Relaxed structures from a DFT study of Ru substituting for Al at the coincidence interface of Al-terminated θ-CuAl2(001) with Ti(0001)

They can include metastable forms and reference structures, such as a clean host or a free molecule. Learned potentials proposed many of the starting structures, and made any amorphous part.

A periodic cell (Al59Cu30RuTi60, net moment 3.1 μB), relaxed in r2SCAN with the first 33 atoms held:
150
Lattice="6.0007 6.0007 0 -12.0015 6.0007 0 -1.7239 -0.3663 21.6312" pbc="T T T"
Cu -4.832 5.656 0.276
Al -7.832 8.625 0.277
Al -4.163 10.399 0.41
Al -1.536 2.36 0.466
Ti 0.922 6.165 18.392
Ti -7.492 8.605 18.368
Ti -3.84 4.972 18.502
Ti -0.301 1.353 18.566
Ti -6.139 2.636 18.611
Ti 3.599 5.186 18.623
Ti -8.747 3.722 18.656
Ti -0.957 4.064 18.813
Ti -9.323 6.45 18.86
Ti -4.796 7.582 18.874
Ti 1.766 3.114 19.14
Ti -6.548 5.341 19.232
Ti -2.065 6.854 19.246
Ti -3.009 1.9 19.301
Ti -5.499 10.45 19.293
Cu -2.578 4.207 20.701
Cu 0.561 7.338 20.675
Cu -8.02 9.751 20.707
Al -4.906 3.702 20.839
Cu -11.01 6.674 20.825
Al 1.985 5.353 20.946
Al -6.831 7.6 20.859
Al -1.377 0.163 21.082
Al -0.518 2.738 21.098
Al -9.131 5.097 21.092
Al -7.426 2.849 21.201
Al -4.099 6.186 21.247
Cu -3.94 8.69 21.194
Al -0.828 5.589 21.53
Cu -3.789 7.776 1.327
Cu -6.858 10.83 1.303
Cu -0.962 4.799 1.409
Cu 2.106 7.691 1.397
Cu -9.999 7.76 1.388
Cu -6.7 4.496 1.479
Al -7.848 6.653 2.368
Al -5.934 8.647 2.449
Al 0.078 2.744 2.645
Al -2.941 3.757 2.625
Al 3.058 3.79 2.585
Al 4.163 6.74 2.646
Al -1.897 6.77 2.63
Al -2.788 9.711 2.606
Al -10.796 5.66 2.665
Al -4.815 5.733 2.734
Al 1.112 5.708 2.66
Al 0.1 8.592 2.722
Cu -6.856 10.679 3.715
Cu -3.857 1.723 3.808
Cu -6.862 4.745 3.839
Cu -0.914 4.744 3.814
Cu -9.857 7.699 3.758
Cu -3.892 7.791 3.797
Al 0.059 0.739 4.938
Al 3.07 5.624 4.928
Al -7.823 8.648 4.923
Al -1.821 2.69 4.99
Al -4.788 3.796 5.018
Al 1.159 3.779 4.969
Al -8.883 5.669 4.978
Al -2.932 5.753 5.047
Al -5.91 6.805 5.013
Al 0.066 6.779 5.006
Al -1.825 8.682 5.043
Al -4.843 9.775 4.969
Cu -9.879 7.688 6.139
Cu -6.877 10.665 6.146
Cu -3.854 1.718 6.192
Cu -6.829 4.696 6.231
Cu -0.919 4.74 6.215
Cu -3.854 7.813 6.243
Al -1.798 0.676 7.199
Al 0.057 2.667 7.241
Al 3.151 3.655 7.345
Al -10.825 5.61 7.269
Al 1.232 5.553 7.28
Al -4.872 5.872 7.349
Al -7.772 6.76 7.336
Al 0.059 8.502 7.337
Al -3.045 3.83 7.397
Al -5.881 8.716 7.452
Al -2.793 9.765 7.476
Al -2.068 6.591 7.663
Cu -9.919 7.561 8.541
Cu -3.684 1.527 8.559
Cu -0.842 4.691 8.65
Cu -6.606 4.63 8.689
Cu -6.837 10.709 8.681
Cu -3.843 7.915 8.825
Al -0.436 1.153 9.431
Ru -3.758 5.315 9.557
Al -1.472 8.464 9.639
Al 1.072 3.468 9.675
Al 3.036 5.337 9.654
Al -8.57 5.741 9.74
Al 0.472 6.509 9.693
Al -7.984 8.597 9.723
Al -4.664 10.191 9.678
Al -2.257 3.154 9.894
Al -5.857 6.783 9.877
Al -4.909 3.145 10.012
Ti -1.902 5.854 10.986
Ti -10.341 7.372 11.313
Ti -3.346 1.167 11.549
Ti -3.336 8.284 11.535
Ti -6.838 4.41 11.555
Ti -6.661 11.615 11.567
Ti -6.016 9.011 11.736
Ti 0.687 4.933 11.863
Ti -7.693 7.04 11.957
Ti -0.838 2.415 12.077
Ti -0.08 7.635 12.133
Ti -3.44 3.866 12.204
Ti -9.618 4.859 12.173
Ti -8.774 9.695 12.154
Ti -4.715 6.15 12.296
Ti -2.187 6.983 13.831
Ti 3.766 5.675 13.923
Ti -5.632 3.427 14.044
Ti -1.081 4.531 13.977
Ti -9.466 6.873 14.041
Ti 1.376 3.334 14.081
Ti -4.586 8.151 14.106
Ti -5.705 10.607 14.053
Ti -3.177 2.236 14.16
Ti -6.834 5.812 14.155
Ti -8.342 3.623 14.299
Ti 1.153 6.05 14.335
Ti -7.287 8.455 14.442
Ti -0.131 1.204 14.493
Ti -3.638 4.909 14.768
Ti -0.339 7.564 15.998
Ti -8.738 9.938 16.125
Ti -9.873 5.065 16.246
Ti -1.493 2.759 16.383
Ti -5.133 6.363 16.394
Ti 2.947 6.589 16.479
Ti -6.689 4.183 16.572
Ti 0.685 4.239 16.599
Ti -12.543 5.415 16.643
Ti -1.756 5.435 16.647
Ti -7.763 6.636 16.611
Ti -10.263 7.724 16.602
Ti -5.448 8.999 16.606
Ti -4.185 2.994 16.722
Ti -2.942 7.878 16.66

A periodic cell (Al59Cu30RuTi60, net moment 3.5 μB), relaxed in r2SCAN with the first 33 atoms held:
150
Lattice="6.0007 6.0007 0 -12.0015 6.0007 0 -1.7239 -0.3663 21.6312" pbc="T T T"
Cu -4.832 5.656 0.276
Al -7.832 8.625 0.277
Al -4.163 10.399 0.41
Al -1.536 2.36 0.466
Ti 0.922 6.165 18.392
Ti -7.492 8.605 18.368
Ti -3.84 4.972 18.502
Ti -0.301 1.353 18.566
Ti -6.139 2.636 18.611
Ti 3.599 5.186 18.623
Ti -8.747 3.722 18.656
Ti -0.957 4.064 18.813
Ti -9.323 6.45 18.86
Ti -4.796 7.582 18.874
Ti 1.766 3.114 19.14
Ti -6.548 5.341 19.232
Ti -2.065 6.854 19.246
Ti -3.009 1.9 19.301
Ti -5.499 10.45 19.293
Cu -2.578 4.207 20.701
Cu 0.561 7.338 20.675
Cu -8.02 9.751 20.707
Al -4.906 3.702 20.839
Cu -11.01 6.674 20.825
Al 1.985 5.353 20.946
Al -6.831 7.6 20.859
Al -1.377 0.163 21.082
Al -0.518 2.738 21.098
Al -9.131 5.097 21.092
Al -7.426 2.849 21.201
Al -4.099 6.186 21.247
Cu -3.94 8.69 21.194
Al -0.828 5.589 21.53
Cu -3.831 7.815 1.312
Cu -6.895 10.86 1.294
Cu -1.035 4.838 1.388
Cu -10.032 7.79 1.387
Cu 2.021 7.772 1.38
Cu -6.75 4.51 1.488
Al -7.917 6.678 2.374
Al -5.997 8.693 2.451
Al 0.02 2.781 2.64
Al -3.03 3.818 2.585
Al 2.989 3.854 2.551
Al -10.848 5.719 2.648
Al -1.978 6.804 2.605
Al 4.087 6.776 2.62
Al -2.862 9.75 2.632
Al -4.933 5.793 2.727
Al 1.041 5.764 2.652
Al 0.012 8.614 2.736
Cu -6.915 10.743 3.705
Cu -3.921 1.778 3.787
Cu -0.99 4.79 3.779
Cu -9.927 7.771 3.763
Cu -3.991 7.833 3.771
Cu -6.957 4.78 3.856
Al 0.008 0.816 4.941
Al 3.013 5.693 4.922
Al -7.916 8.747 4.919
Al -1.893 2.744 4.964
Al -4.91 3.819 5.019
Al 1.086 3.851 4.955
Al -8.976 5.749 4.99
Al -3.065 5.769 4.957
Al -6.048 6.858 5.01
Al -0.019 6.864 4.998
Al -4.905 9.849 4.952
Al -1.947 8.752 5.07
Cu -6.911 10.762 6.13
Cu -3.933 1.762 6.173
Cu -0.997 4.836 6.159
Cu -9.968 7.781 6.167
Cu -4.032 7.852 6.195
Cu -6.957 4.771 6.261
Al -1.828 0.795 7.167
Al -0.038 2.818 7.269
Al 3.111 3.749 7.324
Al -3.077 3.896 7.288
Al -10.825 5.705 7.349
Al 1.17 5.655 7.257
Al -2.053 6.906 7.262
Al -5.952 2.66 7.38
Al -4.989 5.833 7.37
Al -7.922 6.819 7.366
Al -6.023 8.763 7.413
Al -2.784 9.638 7.68
Cu -3.687 1.669 8.56
Cu -1.088 5.091 8.573
Cu -10.049 7.844 8.612
Cu -6.902 10.83 8.62
Cu -4.089 7.857 8.741
Cu -6.814 4.615 8.756
Al -0.469 1.19 9.494
Ru -1.379 7.957 9.499
Al 2.952 5.261 9.644
Al -3.407 5.721 9.653
Al -8.85 5.859 9.725
Al -4.788 10.116 9.66
Al -2.226 3.269 9.805
Al 0.573 3.696 9.787
Al 0.589 6.455 9.823
Al -6.041 6.71 9.831
Al -7.923 8.71 9.785
Al -5.076 3.16 10.009
Ti -2.999 8.203 11.295
Ti -3.222 1.262 11.446
Ti -1.437 5.515 11.413
Ti -10.336 7.731 11.402
Ti -7.069 4.303 11.501
Ti -6.718 11.529 11.532
Ti -5.839 8.827 11.796
Ti -7.781 6.99 11.934
Ti 1.296 4.97 11.976
Ti -0.846 2.505 12.064
Ti -3.516 3.901 12.102
Ti -9.788 4.918 12.15
Ti 0.045 7.545 12.217
Ti -4.744 6.131 12.278
Ti -8.419 9.595 12.389
Ti -2.081 6.992 13.908
Ti -5.603 3.421 14.035
Ti -0.949 4.52 14.014
Ti 3.819 5.726 13.988
Ti -3.141 2.239 14.131
Ti 1.487 3.297 14.113
Ti -8.316 3.632 14.141
Ti -6.797 5.767 14.123
Ti -9.385 6.851 14.089
Ti -4.485 8.122 14.116
Ti -5.726 10.549 14.063
Ti -0.034 1.169 14.434
Ti 1.201 6.043 14.449
Ti -7.151 8.343 14.522
Ti -3.564 4.901 14.681
Ti -0.276 7.559 16.022
Ti -8.652 9.928 16.099
Ti -9.825 5.025 16.197
Ti -1.43 2.747 16.324
Ti -5.078 6.349 16.358
Ti -3 0.598 16.515
Ti -6.666 4.162 16.559
Ti 0.748 4.214 16.632
Ti -1.724 5.423 16.631
Ti -7.71 6.584 16.646
Ti -10.206 7.701 16.619
Ti -5.395 8.989 16.637
Ti -4.14 3.008 16.7
Ti -12.488 5.413 16.669
Ti -2.898 7.896 16.671

A periodic cell (Al59Cu30RuTi60, net moment 1 μB), relaxed in r2SCAN with the first 33 atoms held:
150
Lattice="6.0007 6.0007 0 -12.0015 6.0007 0 -1.7239 -0.3663 21.6312" pbc="T T T"
Cu -4.832 5.656 0.276
Al -7.832 8.625 0.277
Al -4.163 10.399 0.41
Al -1.536 2.36 0.466
Ti 0.922 6.165 18.392
Ti -7.492 8.605 18.368
Ti -3.84 4.972 18.502
Ti -0.301 1.353 18.566
Ti -6.139 2.636 18.611
Ti 3.599 5.186 18.623
Ti -8.747 3.722 18.656
Ti -0.957 4.064 18.813
Ti -9.323 6.45 18.86
Ti -4.796 7.582 18.874
Ti 1.766 3.114 19.14
Ti -6.548 5.341 19.232
Ti -2.065 6.854 19.246
Ti -3.009 1.9 19.301
Ti -5.499 10.45 19.293
Cu -2.578 4.207 20.701
Cu 0.561 7.338 20.675
Cu -8.02 9.751 20.707
Al -4.906 3.702 20.839
Cu -11.01 6.674 20.825
Al 1.985 5.353 20.946
Al -6.831 7.6 20.859
Al -1.377 0.163 21.082
Al -0.518 2.738 21.098
Al -9.131 5.097 21.092
Al -7.426 2.849 21.201
Al -4.099 6.186 21.247
Cu -3.94 8.69 21.194
Al -0.828 5.589 21.53
Cu -3.811 7.776 1.303
Cu -6.87 10.826 1.313
Cu -0.987 4.793 1.394
Cu -10.016 7.745 1.394
Cu 2.088 7.678 1.392
Cu -6.723 4.489 1.48
Al -7.883 6.644 2.379
Al -5.964 8.642 2.443
Al -2.964 3.736 2.609
Al 3.034 3.774 2.593
Al 1.088 5.688 2.65
Al -1.931 6.761 2.59
Al -2.826 9.701 2.6
Al 0.063 2.739 2.651
Al -10.821 5.656 2.686
Al -4.865 5.705 2.722
Al 4.147 6.728 2.652
Al 0.065 8.568 2.7
Cu -6.885 10.668 3.732
Cu -6.915 4.726 3.841
Cu -0.939 4.733 3.788
Cu -9.904 7.697 3.786
Cu 2.115 7.699 3.796
Cu -3.949 7.773 3.754
Al 3.044 5.606 4.948
Al -3.013 5.702 4.932
Al 0.038 0.72 5.004
Al -1.839 2.657 4.974
Al -4.859 3.755 4.986
Al 1.112 3.762 5.008
Al -8.946 5.688 4.994
Al -5.995 6.8 4.978
Al 0.041 6.786 4.99
Al -7.895 8.655 4.963
Al -1.884 8.68 5.001
Al -4.868 9.775 4.967
Cu -3.879 1.693 6.18
Cu -6.917 4.712 6.234
Cu -0.957 4.749 6.171
Cu -9.953 7.698 6.206
Cu -3.952 7.781 6.175
Cu -6.886 10.639 6.167
Al -1.85 0.585 7.248
Al -1.904 6.872 7.195
Al -0.08 2.672 7.307
Al -3.05 3.844 7.268
Al 1.195 5.585 7.28
Al -4.95 5.796 7.338
Al -5.857 2.643 7.353
Al 3.104 3.668 7.367
Al -7.911 6.761 7.373
Al -5.967 8.658 7.416
Al -2.977 9.853 7.397
Al -11.106 5.842 7.599
Cu -3.616 1.609 8.596
Cu -1.064 4.999 8.557
Cu -6.813 4.61 8.689
Cu -10.114 7.777 8.688
Cu -3.878 7.791 8.662
Cu -6.863 10.566 8.765
Ru -0.797 1.276 9.448
Al -1.496 8.192 9.562
Al -4.601 9.953 9.641
Al 3.055 5.324 9.697
Al -3.53 5.592 9.654
Al -8.791 5.81 9.749
Al 0.579 6.43 9.775
Al -6.01 6.791 9.809
Al -8.07 8.601 9.771
Al -4.999 3.203 9.947
Al -2.241 3.257 9.855
Al 0.497 3.55 9.854
Ti -12.531 5.752 11.338
Ti -1.49 5.546 11.372
Ti -3.31 1.281 11.487
Ti -7.025 4.319 11.514
Ti -10.423 7.609 11.475
Ti -3.286 8.104 11.52
Ti -5.997 9.017 11.718
Ti -7.741 7.015 11.947
Ti 1.153 4.984 11.984
Ti -3.559 3.966 12.091
Ti -0.054 7.635 12.139
Ti -0.96 2.68 12.17
Ti -9.736 4.852 12.16
Ti -8.537 9.69 12.279
Ti -4.917 6.163 12.351
Ti 3.833 5.773 13.92
Ti -2.128 7.031 13.926
Ti -5.73 10.609 14.036
Ti -3.171 2.266 14.144
Ti 1.475 3.337 14.122
Ti -5.616 3.428 14.053
Ti -0.953 4.609 14.053
Ti -9.408 6.865 14.073
Ti -4.565 8.168 14.103
Ti -8.354 3.621 14.246
Ti -6.86 5.769 14.18
Ti -0.034 1.215 14.39
Ti 1.221 6.093 14.405
Ti -7.223 8.405 14.455
Ti -3.569 4.913 14.692
Ti -0.292 7.566 16.024
Ti -8.666 9.969 16.087
Ti -9.847 5.064 16.221
Ti -1.433 2.773 16.304
Ti -5.094 6.367 16.353
Ti -2.998 0.617 16.508
Ti -6.676 4.179 16.584
Ti 0.739 4.249 16.63
Ti -12.499 5.443 16.64
Ti -7.726 6.626 16.638
Ti -10.221 7.739 16.616
Ti -5.425 9.012 16.622
Ti -4.149 3.018 16.701
Ti -1.738 5.438 16.652
Ti -2.921 7.898 16.676

A periodic cell (Al59Cu30RuTi60, net moment 2.6 μB), relaxed in r2SCAN with the first 33 atoms held:
150
Lattice="6.0007 6.0007 0 -12.0015 6.0007 0 -1.7239 -0.3663 21.6312" pbc="T T T"
Cu -4.832 5.656 0.276
Al -7.832 8.625 0.277
Al -4.163 10.399 0.41
Al -1.536 2.36 0.466
Ti 0.922 6.165 18.392
Ti -7.492 8.605 18.368
Ti -3.84 4.972 18.502
Ti -0.301 1.353 18.566
Ti -6.139 2.636 18.611
Ti 3.599 5.186 18.623
Ti -8.747 3.722 18.656
Ti -0.957 4.064 18.813
Ti -9.323 6.45 18.86
Ti -4.796 7.582 18.874
Ti 1.766 3.114 19.14
Ti -6.548 5.341 19.232
Ti -2.065 6.854 19.246
Ti -3.009 1.9 19.301
Ti -5.499 10.45 19.293
Cu -2.578 4.207 20.701
Cu 0.561 7.338 20.675
Cu -8.02 9.751 20.707
Al -4.906 3.702 20.839
Cu -11.01 6.674 20.825
Al 1.985 5.353 20.946
Al -6.831 7.6 20.859
Al -1.377 0.163 21.082
Al -0.518 2.738 21.098
Al -9.131 5.097 21.092
Al -7.426 2.849 21.201
Al -4.099 6.186 21.247
Cu -3.94 8.69 21.194
Al -0.828 5.589 21.53
Cu -3.807 7.797 1.307
Cu -6.866 10.852 1.307
Cu -0.995 4.817 1.394
Cu 2.078 7.703 1.392
Cu -10.006 7.782 1.39
Cu -6.717 4.512 1.486
Al -7.878 6.671 2.375
Al -5.96 8.682 2.444
Al 0.066 2.767 2.648
Al -2.978 3.777 2.589
Al 3.05 3.827 2.585
Al -1.927 6.79 2.604
Al 4.141 6.758 2.649
Al -2.819 9.732 2.6
Al -10.807 5.703 2.664
Al 1.088 5.713 2.655
Al -4.876 5.761 2.725
Al 0.055 8.599 2.708
Cu -6.858 10.724 3.726
Cu -3.89 1.734 3.789
Cu -6.915 4.769 3.848
Cu -0.943 4.763 3.79
Cu -9.881 7.745 3.771
Cu -3.944 7.815 3.766
Al -3.018 5.736 4.944
Al -7.876 8.734 4.942
Al 0.045 0.788 4.971
Al -1.864 2.7 4.951
Al -4.861 3.79 4.992
Al 1.134 3.83 4.984
Al -8.934 5.747 5.009
Al 3.079 5.661 4.971
Al 0.031 6.811 4.991
Al -6.006 6.863 4.985
Al -1.887 8.727 5.02
Al -4.844 9.828 4.976
Cu -3.901 1.699 6.157
Cu -6.911 4.769 6.243
Cu -0.957 4.778 6.182
Cu -9.944 7.779 6.178
Cu -3.953 7.82 6.196
Cu -6.842 10.741 6.163
Al -0.154 2.64 7.207
Al -1.915 6.905 7.213
Al -5.894 2.684 7.341
Al 3.232 3.734 7.333
Al -3.101 3.819 7.258
Al 1.206 5.536 7.32
Al -4.947 5.847 7.325
Al -10.872 5.782 7.428
Al 4.013 6.523 7.448
Al -7.856 6.862 7.363
Al -2.902 9.824 7.443
Al -5.917 8.776 7.455
Cu -3.816 1.615 8.546
Cu -1.257 4.989 8.55
Cu -10.022 7.943 8.619
Cu -6.798 4.68 8.712
Cu -3.878 7.806 8.733
Cu -6.777 10.8 8.782
Al -0.345 1.185 9.506
Ru 2.643 4.936 9.538
Al -1.504 8.252 9.559
Al 0.445 3.7 9.737
Al -3.67 5.505 9.666
Al -8.817 5.945 9.742
Al -4.603 10.019 9.68
Al -2.287 3.163 9.793
Al 0.484 6.38 9.774
Al -6.026 6.838 9.835
Al -7.929 8.802 9.816
Al -5.046 3.14 9.985
Ti 2.832 6.909 11.196
Ti -1.598 5.521 11.318
Ti -10.294 7.906 11.383
Ti -7.025 4.357 11.515
Ti -3.213 8.136 11.584
Ti -6.619 11.562 11.561
Ti -5.871 8.904 11.812
Ti -0.9 2.48 12.049
Ti 1.027 4.919 12
Ti -7.765 7.07 11.963
Ti -3.578 3.861 12.1
Ti -9.739 4.916 12.166
Ti -0.03 7.618 12.154
Ti -8.49 9.752 12.275
Ti -4.836 6.134 12.356
Ti 3.8 5.737 13.944
Ti -2.115 6.962 13.928
Ti -3.209 2.181 14.007
Ti -1.019 4.48 13.99
Ti 1.468 3.316 14.089
Ti -5.654 3.412 14.063
Ti -9.436 6.876 14.062
Ti -5.723 10.572 14.086
Ti -8.369 3.606 14.22
Ti -6.873 5.777 14.155
Ti -4.543 8.111 14.151
Ti -0.061 1.187 14.443
Ti 1.156 6.021 14.451
Ti -7.225 8.401 14.495
Ti -3.606 4.864 14.699
Ti -0.315 7.551 16.043
Ti -8.696 9.95 16.118
Ti -9.847 5.052 16.221
Ti -1.482 2.735 16.319
Ti -5.106 6.341 16.367
Ti -3.027 0.598 16.481
Ti -6.689 4.168 16.575
Ti 0.703 4.204 16.623
Ti -1.752 5.408 16.626
Ti -7.732 6.612 16.639
Ti -10.232 7.715 16.613
Ti -5.421 8.994 16.636
Ti -4.171 2.989 16.691
Ti -12.514 5.421 16.66
Ti -2.924 7.876 16.68

A periodic cell (Al59Cu30RuTi60, net moment 2.7 μB), relaxed in r2SCAN with the first 33 atoms held:
150
Lattice="6.0007 6.0007 0 -12.0015 6.0007 0 -1.7239 -0.3663 21.6312" pbc="T T T"
Cu -4.832 5.656 0.276
Al -7.832 8.625 0.277
Al -4.163 10.399 0.41
Al -1.536 2.36 0.466
Ti 0.922 6.165 18.392
Ti -7.492 8.605 18.368
Ti -3.84 4.972 18.502
Ti -0.301 1.353 18.566
Ti -6.139 2.636 18.611
Ti 3.599 5.186 18.623
Ti -8.747 3.722 18.656
Ti -0.957 4.064 18.813
Ti -9.323 6.45 18.86
Ti -4.796 7.582 18.874
Ti 1.766 3.114 19.14
Ti -6.548 5.341 19.232
Ti -2.065 6.854 19.246
Ti -3.009 1.9 19.301
Ti -5.499 10.45 19.293
Cu -2.578 4.207 20.701
Cu 0.561 7.338 20.675
Cu -8.02 9.751 20.707
Al -4.906 3.702 20.839
Cu -11.01 6.674 20.825
Al 1.985 5.353 20.946
Al -6.831 7.6 20.859
Al -1.377 0.163 21.082
Al -0.518 2.738 21.098
Al -9.131 5.097 21.092
Al -7.426 2.849 21.201
Al -4.099 6.186 21.247
Cu -3.94 8.69 21.194
Al -0.828 5.589 21.53
Cu -3.769 7.758 1.317
Cu -6.808 10.788 1.328
Cu -0.862 4.726 1.397
Cu 2.193 7.578 1.395
Cu -9.955 7.722 1.406
Cu -6.681 4.478 1.479
Al -7.806 6.627 2.397
Al -5.889 8.607 2.466
Al -2.884 3.701 2.6
Al 3.146 3.712 2.64
Al -1.843 6.724 2.558
Al -2.756 9.679 2.598
Al 0.143 2.685 2.652
Al -10.751 5.626 2.697
Al 1.196 5.627 2.654
Al -4.774 5.678 2.723
Al 4.245 6.686 2.659
Al 0.151 8.542 2.681
Cu -6.819 4.701 3.841
Cu -0.85 4.702 3.771
Cu -9.79 7.638 3.805
Cu -3.828 7.736 3.778
Cu 2.202 7.666 3.782
Cu -6.782 10.623 3.764
Al -1.739 2.617 4.945
Al 3.143 5.569 4.936
Al 0.149 0.664 5.003
Al -4.752 3.729 4.987
Al 1.236 3.725 4.965
Al -8.829 5.622 5.035
Al -2.881 5.674 4.973
Al 0.145 6.744 4.976
Al -5.846 6.756 5.013
Al -7.754 8.597 4.994
Al -1.747 8.644 5.015
Al -4.762 9.72 5.001
Cu -0.833 4.698 6.133
Cu -3.775 1.671 6.16
Cu -6.78 4.683 6.235
Cu -9.808 7.642 6.209
Cu -3.753 7.727 6.202
Cu -6.795 10.599 6.218
Al -1.752 0.608 7.186
Al 0.081 2.647 7.23
Al -2.934 3.819 7.264
Al 1.294 5.571 7.259
Al -5.755 2.626 7.358
Al 3.149 3.674 7.369
Al -10.77 5.536 7.416
Al -4.831 5.823 7.365
Al -1.72 6.746 7.364
Al -7.678 6.759 7.415
Al -5.736 8.643 7.442
Al -2.712 9.697 7.462
Cu -0.822 4.754 8.531
Cu -3.572 1.577 8.572
Cu -10.039 7.578 8.592
Cu -6.579 4.637 8.735
Cu -3.615 7.647 8.724
Cu -6.765 10.602 8.8
Al -0.65 1.248 9.49
Ru -6.125 7.259 9.627
Al -4.536 9.838 9.646
Al 0.973 3.548 9.685
Al 3.1 5.325 9.739
Al -8.592 5.8 9.735
Al 0.524 6.474 9.691
Al -1.492 8.426 9.671
Al -8.189 8.64 9.805
Al -2.335 3.393 9.854
Al -4.963 3.047 10.003
Al -4.329 5.594 9.993
Ti -1.76 5.773 11.092
Ti -10.412 7.485 11.363
Ti -3.319 1.286 11.492
Ti -6.81 4.476 11.52
Ti -3.396 8.094 11.517
Ti -12.527 5.732 11.645
Ti -6.069 9.024 11.692
Ti 0.889 4.998 11.916
Ti -7.801 7.037 11.963
Ti -0.889 2.605 12.059
Ti -3.594 4.037 12.135
Ti -9.644 4.803 12.144
Ti -0.1 7.633 12.119
Ti -8.696 9.7 12.284
Ti -4.982 6.271 12.514
Ti 3.765 5.735 13.933
Ti -2.192 7.017 13.88
Ti -1.063 4.608 13.952
Ti -9.527 6.871 14.024
Ti -3.177 2.29 14.127
Ti -5.657 3.446 14.052
Ti 1.36 3.359 14.107
Ti -5.744 10.614 14.061
Ti -6.956 5.785 14.212
Ti -4.582 8.217 14.159
Ti -8.367 3.62 14.329
Ti -0.152 1.232 14.443
Ti 1.165 6.095 14.372
Ti -7.279 8.407 14.454
Ti -3.639 4.93 14.762
Ti -0.342 7.58 16.011
Ti -8.726 9.962 16.097
Ti -9.883 5.076 16.263
Ti -1.488 2.783 16.351
Ti -5.152 6.385 16.36
Ti -3.043 0.614 16.487
Ti -6.689 4.19 16.601
Ti 0.693 4.254 16.608
Ti -12.543 5.439 16.644
Ti -1.755 5.444 16.646
Ti -7.774 6.636 16.642
Ti -10.273 7.743 16.602
Ti -5.457 9.019 16.634
Ti -4.184 3.01 16.711
Ti -2.95 7.88 16.685

A periodic cell (Al59Cu30RuTi60, net moment 1.8 μB), relaxed in r2SCAN with the first 33 atoms held:
150
Lattice="6.0007 6.0007 0 -12.0015 6.0007 0 -1.7239 -0.3663 21.6312" pbc="T T T"
Cu -4.832 5.656 0.276
Al -7.832 8.625 0.277
Al -4.163 10.399 0.41
Al -1.536 2.36 0.466
Ti 0.922 6.165 18.392
Ti -7.492 8.605 18.368
Ti -3.84 4.972 18.502
Ti -0.301 1.353 18.566
Ti -6.139 2.636 18.611
Ti 3.599 5.186 18.623
Ti -8.747 3.722 18.656
Ti -0.957 4.064 18.813
Ti -9.323 6.45 18.86
Ti -4.796 7.582 18.874
Ti 1.766 3.114 19.14
Ti -6.548 5.341 19.232
Ti -2.065 6.854 19.246
Ti -3.009 1.9 19.301
Ti -5.499 10.45 19.293
Cu -2.578 4.207 20.701
Cu 0.561 7.338 20.675
Cu -8.02 9.751 20.707
Al -4.906 3.702 20.839
Cu -11.01 6.674 20.825
Al 1.985 5.353 20.946
Al -6.831 7.6 20.859
Al -1.377 0.163 21.082
Al -0.518 2.738 21.098
Al -9.131 5.097 21.092
Al -7.426 2.849 21.201
Al -4.099 6.186 21.247
Cu -3.94 8.69 21.194
Al -0.828 5.589 21.53
Cu -3.83 7.815 1.303
Cu -6.889 10.863 1.298
Cu -1.078 4.842 1.397
Cu -10.037 7.775 1.387
Cu 2.014 7.78 1.39
Cu -6.731 4.504 1.476
Al -7.915 6.677 2.371
Al -6.002 8.688 2.46
Al 0.023 2.79 2.639
Al -3.074 3.843 2.622
Al 3.004 3.823 2.57
Al 1.041 5.739 2.647
Al -1.998 6.8 2.631
Al 4.091 6.786 2.635
Al -2.834 9.734 2.592
Al -10.835 5.698 2.661
Al -4.958 5.83 2.732
Al 0.005 8.61 2.755
Cu -6.921 10.737 3.713
Cu -3.928 1.772 3.789
Cu -6.969 4.783 3.83
Cu -1.015 4.786 3.788
Cu -9.926 7.759 3.769
Cu -3.992 7.86 3.76
Al 0.008 0.794 4.947
Al 3.009 5.67 4.922
Al -7.848 8.664 4.912
Al -1.911 2.736 4.982
Al 1.085 3.836 4.959
Al -4.926 3.866 5.039
Al -8.949 5.745 4.994
Al -3.126 5.811 5.008
Al 0.005 6.811 4.984
Al -1.887 8.704 5.033
Al -4.9 9.863 4.954
Al -5.936 6.781 5.126
Cu -6.91 10.7 6.147
Cu -3.928 1.74 6.167
Cu -6.969 4.684 6.229
Cu -1.012 4.805 6.158
Cu -9.922 7.757 6.169
Cu -3.92 7.975 6.185
Al -1.845 0.721 7.192
Al -5.938 2.639 7.335
Al -0.032 2.763 7.258
Al 3.127 3.707 7.329
Al -3.23 3.97 7.307
Al 1.173 5.602 7.258
Al -10.904 5.739 7.353
Ru -4.901 5.909 7.377
Al -7.772 6.733 7.36
Al -2.212 6.755 7.38
Al -5.893 8.678 7.465
Al -2.896 9.811 7.536
Cu -3.705 1.616 8.543
Cu -1.043 4.957 8.539
Cu -10.022 7.774 8.596
Cu -6.794 4.566 8.706
Cu -6.877 10.731 8.661
Cu -3.909 7.923 8.908
Al -0.452 1.153 9.479
Al -3.604 5.571 9.584
Al -1.467 8.219 9.58
Al 2.978 5.242 9.66
Al -8.762 5.825 9.728
Al -6.026 6.717 9.7
Al -7.968 8.641 9.749
Al -4.719 10.151 9.68
Al -2.227 3.229 9.776
Al 0.637 3.643 9.76
Al 0.575 6.422 9.775
Al -4.993 3.2 9.953
Ti -1.523 5.556 11.325
Ti -3.265 1.253 11.432
Ti -10.343 7.684 11.399
Ti -7.02 4.331 11.541
Ti -3.166 8.266 11.624
Ti -6.707 11.585 11.577
Ti -5.9 8.865 11.716
Ti -7.729 6.993 11.923
Ti -0.857 2.529 12.046
Ti 1.199 4.952 11.973
Ti -3.519 3.915 12.084
Ti -0.012 7.61 12.13
Ti -9.763 4.918 12.171
Ti -4.803 6.161 12.264
Ti -8.463 9.626 12.329
Ti -2.078 7.003 13.917
Ti -5.603 3.415 14.038
Ti -0.962 4.53 13.98
Ti 3.805 5.726 13.982
Ti -3.144 2.246 14.113
Ti 1.48 3.312 14.097
Ti -6.8 5.779 14.146
Ti -9.387 6.858 14.079
Ti -4.517 8.12 14.112
Ti -5.73 10.557 14.06
Ti -8.334 3.64 14.225
Ti -0.04 1.178 14.418
Ti 1.189 6.065 14.415
Ti -7.189 8.369 14.486
Ti -3.566 4.911 14.672
Ti -0.282 7.56 16.031
Ti -8.669 9.936 16.103
Ti -9.848 5.051 16.224
Ti -1.434 2.751 16.317
Ti -5.083 6.349 16.372
Ti -3.013 0.605 16.506
Ti -6.666 4.168 16.564
Ti 0.735 4.229 16.616
Ti -1.73 5.423 16.629
Ti -7.721 6.606 16.635
Ti -10.222 7.718 16.615
Ti -5.41 8.995 16.628
Ti -4.142 3.015 16.689
Ti -12.505 5.421 16.659
Ti -2.904 7.891 16.672
